Simulation summary

## Rh in Fm-3m, solute Mo on the (111) surface, unreconstructed, with the B step (close-packed, with a triangular microfacet), on the vicinal (332) surface with terraces 12.3 Å wide, one Mo per 8.0 Å of step, with Mo in place of a step-edge Rh atom
LDA on rescaled PBEsol geometries results
magnetic moment of Mo: 0.0 μB

## W in Im$\bar{3}$m, Mo impurity on the (110) surface, stepped (5 4 $\bar{1}$) surface without reconstruction, 11.6 Å terraces, steps parallel to [1$\bar{1}$1], one first-layer W at the terrace center replaced by Mo for every 8.2 Å of step
r²SCAN+rVV10 on rescaled PBEsol geometries results
magnetic moment of Mo: 0.0 μB